With HSE06 on r2SCAN geometries, we obtain for a Ga atom (bonded to 4 O; 3.91 Å from the defect) at interstitial H (charge +1; as a hydroxyl; nearest metals In at 2.6 Å, In at 2.6 Å, Ga at 2.8 Å, Zn at 3.1 Å and In at 3.1 Å) in amorphous InGaZnO4 of low density (5.53 g/cm³) (remark: such values missed their lab check; a learned potential made the glass; includes a lasting rearrangement of the glass) a nuclear quadrupole coupling constant C_Q of ⁷¹Ga of -15.0 MHz.